Crystal & Space group & Functional & Result \\
\hline
Sn$_3$Se$_3$S & P2$_1$/m & DFT-HSE06 & computed smallest direct gap 1.17 eV; computed band gap with SOC 0.97 eV \\
MnB2O4 & P21/c & r2SCAN+U & computed smallest direct gap 4.92 eV \\
ordered TeBrCl & P1 & DFT-HSE06 & computed smallest direct gap 2.04 eV \\
Th$_3$AsN$_3$ & R3m & DFT-HSE06 & computed smallest direct gap 1.62 eV \\